Computed values

Zr₃Ni₂IrZn₃ (P6̄2m) | DFT-r2SCAN | interband ε2 (0.5 eV): 112 | interband ε2 (0.75 eV): 46 | interband ε2 (1 eV): 37 | interband ε2 (1.25 eV): 23 | interband ε2 (1.5 eV): 14 | interband ε2 (2 eV): 19
Cs₂Ga₂TeS₃ (Cm) | r²SCAN+rVV10 | mean Bader basin volume (Cs): 39.9 Å³ | mean Bader basin volume (Ga): 13.5 Å³ | mean Bader basin volume (Te): 49.4 Å³ | mean Bader basin volume (S): 35.5 Å³
La₂Au₃Zn₂ (Cmcm) | DFT-r2SCAN | electrons per atom (filled shells, Zn 3d): 10 | band centre from the Fermi level (filled shells, Zn 3d): -7.51 eV
ScIr₂Al₂ (P4/mbm) | DFT-r2SCAN | permittivity at 633 nm (ε1): -3.1 | permittivity at 633 nm (ε2): 14